Task: estimate the r²SCAN+rVV10 result for Pb₈La₄V₅S₂₂ (space group #2).
Answer: E_form -1.34 eV atom⁻¹

Task: estimate the r²SCAN+U result for YFe₂O₅ (space group #55).
Answer: E_form -2.29 eV atom⁻¹

Task: estimate the DFT-r2SCAN result for YCrF₆ (space group #148).
Answer: E_form -3.75 eV atom⁻¹

Task: estimate the DFT-r2SCAN result for Ca₂FeAlO₆ (space group #14).
Answer: E_form -2.63 eV atom⁻¹

Q: What does DFT-r2SCAN give for OsC₃O₃Cl₂ (space group #144)?
A: The E_form is -0.86 eV atom⁻¹.

Q: What does DFT-r2SCAN give for Dy₅Lu₃Mg₂Ir₂ (space group #216)?
A: The E_form is -0.46 eV atom⁻¹.

Task: estimate the DFT-r2SCAN result for Ca₂PN₃ (space group #64).
Answer: E_form -1.33 eV atom⁻¹

Task: estimate the HSE06+D3 result for Hg₃(BF₄)₂ClF₃ (space group #148).
Answer: E_form -2.15 eV atom⁻¹